{"formula": "Ru4Rh7Pt", "sg": "P-1", "xc": "r2SCAN", "mean Bader charge on ruthenium atoms [e]": 0.18, "mean Bader charge on rhodium atoms [e]": -0.05, "mean Bader charge on platinum atoms [e]": -0.38}
{"formula": "Rh3Pd2Ga3", "sg": "Immm", "xc": "r2SCAN", "mean Bader charge on rhodium atoms [e]": -0.53, "mean Bader charge on palladium atoms [e]": -0.24, "mean Bader charge on gallium atoms [e]": 0.69}
{"formula": "RbNp(SO4)2", "sg": "P21/c", "xc": "r²SCAN+U", "mean Bader charge on rubidium atoms [e]": 0.92, "mean Bader charge on neptunium atoms [e]": 2.33, "mean Bader charge on sulfur atoms [e]": 4.07, "mean Bader charge on oxygen atoms [e]": -1.42}
{"formula": "La(HCO2)3", "sg": "R3m", "xc": "r2SCAN", "mean Bader charge on lanthanum atoms [e]": 2.34, "mean Bader charge on hydrogen atoms [e]": 0.11, "mean Bader charge on carbon atoms [e]": 1.69, "mean Bader charge on oxygen atoms [e]": -1.29}
{"formula": "MnCo3", "sg": "P-6m2", "xc": "r2SCAN", "mean Bader charge on manganese atoms [e]": 0.26, "mean Bader charge on cobalt atoms [e]": -0.09}
{"formula": "Tl3MnCl6", "sg": "P-1", "xc": "r²SCAN+U+rVV10", "mean Bader charge on thallium atoms [e]": 0.86, "mean Bader charge on manganese atoms [e]": 1.46, "mean Bader charge on chlorine atoms [e]": -0.67}
{"formula": "Ta4GaAl", "sg": "P4/mcc", "xc": "r2SCAN", "mean Bader charge on tantalum atoms [e]": 0.41, "mean Bader charge on gallium atoms [e]": -1.20}
{"formula": "Ag3BeF5", "sg": "I4/mcm", "xc": "r2SCAN", "mean Bader charge on silver atoms [e]": 0.79, "mean Bader charge on beryllium atoms [e]": 1.78, "mean Bader charge on fluorine atoms [e]": -0.83}
{"formula": "InBi", "sg": "Immm", "xc": "r²SCAN+rVV10", "mean Bader charge on indium atoms [e]": 0.25, "mean Bader charge on bismuth atoms [e]": -0.25}
{"formula": "La2VN3", "sg": "Immm", "xc": "r2SCAN", "mean Bader charge on lanthanum atoms [e]": 1.80, "mean Bader charge on vanadium atoms [e]": 1.37, "mean Bader charge on nitrogen atoms [e]": -1.66}
{"formula": "Hf6In2Al", "sg": "P-62m", "xc": "r2SCAN", "mean Bader charge on hafnium atoms [e]": 0.73, "mean Bader charge on indium atoms [e]": -1.43, "mean Bader charge on aluminum atoms [e]": -1.50}
{"formula": "Sc2SnP", "sg": "Cmcm", "xc": "r2SCAN", "mean Bader charge on scandium atoms [e]": 1.58, "mean Bader charge on tin atoms [e]": -1.31, "mean Bader charge on phosphorus atoms [e]": -1.85}